Simulation summary

We ran OFR2 on antifluorite Mg2Ge in Fm-3m and found that its atomic volume is 21.0 Å³/atom. We ran LAK on Y3InS in Pm-3m and found that its density of states N(E) averaged over approximately EF ± 0.2 eV is 0.508 states/eV per atom.